Task: estimate the r²SCAN result for the (001) facet of orthorhombic Y2Ni2In (space group Cmmm) (terminated by half a plane of Y, with Ni2In beneath).
Answer: surface energy σ 1.57 J/m2

Q: What does r2SCAN+rVV10 with HSE06 band edges give for a Co substitutional on Al in orthorhombic Sr3AlSb3 (space group Cmce) (in the growth that favours it most)?
A: The defect formation energy of the +2 charge state for E_F at the valence band edge is 1.61 eV, the defect formation energy of the +1 charge state for E_F at the valence band edge is 1.41 eV, the defect formation energy of the 0 charge state for E_F at the valence band edge is 1.42 eV, the defect formation energy of the -1 charge state for E_F at the valence band edge is 1.81 eV and the defect formation energy of the -2 charge state for E_F at the valence band edge is 2.98 eV.

Q: What does r²SCAN give for hexagonal NbP (space group P-6m2)?
A: The average volume per atom is 16.0 A^3/atom.

Q: What does r²SCAN give for the (021) facet of monoclinic Y5Ga3 (space group C2/m) (Y-terminated, with Y and Ga beneath)?
A: The work function is 3.01 eV.